{"compound": "Sr3BiO6", "space_group": "R-3", "system": "-1% uniaxial strain along [0001]", "method": "DFT-PBEsol", "energy relative to the unstrained cell [meV/atom]": 0.550, "uniaxial stress, positive in tension [GPa]": -0.885}
{"compound": "PbGe3SSe3", "space_group": "Cm", "system": "uniaxial strain ε = -0.75% along [010]", "method": "MACE-MPA-0 (machine-learned potential)", "energy relative to the unstrained cell [meV/atom]": 0.163, "uniaxial stress, positive in tension [GPa]": -0.280}
{"compound": "RuRh2In3", "space_group": "I4/mmm", "system": "(001) in-plane biaxial strain of +2.25%", "method": "PET-MAD-S 1.6 (machine-learned potential)", "energy relative to the unstrained cell [meV/atom]": 12.93, "mean in-plane stress, positive in tension [GPa]": 5.599}
{"compound": "FeCoPd6", "space_group": "P4/mmm", "system": "-1.5% biaxial strain in the (001) plane", "method": "PET-OMat-S (machine-learned potential)", "energy relative to the unstrained cell [meV/atom]": 3.576, "mean in-plane stress, positive in tension [GPa]": -2.719}